First-principles data

We ran HSE06+BSE on tetragonal YVO$_4$ (I4$_1$/amd, no. 141) and found that its binding energy of the lowest Q = 0 exciton is 1.065 eV, its lowest optically allowed excitonic transition energy is 4.043 eV and its refractive index at λ = 589 nm from the Bethe–Salpeter equation is 2.105. In experiments on it, the refractive index is 2.1 (tetragonal, single crystal, average index).
When tetragonal LiO$_2$Br (P4$_2$/ncm, no. 138) is calculated with HSE06+BSE, the binding energy of the lowest Q = 0 exciton is 1.495 eV.